With DFT-PBEsol, we obtain for La2Co2CSi2 (C2/m) an atomic volume of 17 Å^3/atom. Calculations on Pb2MgSe3 (Immm) with EV93 yield a calculated energy band gap of 1.0 eV. Calculations on Re7Fe (Fm-3m) (on the lattice of Mn7Fe) with PBEsol+DMFT yield a largest persistent d-electron local moment in the paramagnet of 0.153 μ_B, a largest unscreened (instantaneous) d-shell local moment of 1.649 μ_B and a quasiparticle mass renormalization of 1.050. With DFT-PBEsol, we obtain for HfZrO4 (P-4m2) (+2.4% biaxial strain in the (001) plane) an average electron effective mass of 0.76 m₀. Calculations on ordered SnSe0.5Te0.5 (Pmn21) with rev-vdW-DF2 (remark: doubtful: the gap is so narrow that the bands may be inverted) yield an average electron effective mass of 0.19 m₀. With mBJ, we obtain for Zn3Se2S (Pm) a hole effective mass (harmonic mean over directions) of 0.522 m₀. With DFT-PBEsol, we obtain for Zr4NO (I41md) (-3% strain along [001], no Poisson relaxation) a calculated energy band gap of 0.0 eV. Calculations on Ti2Fe3Al (P4/mmm) with optB88-vdW yield a DOS within ~0.2 eV of EF of 0.885 states/eV per atom.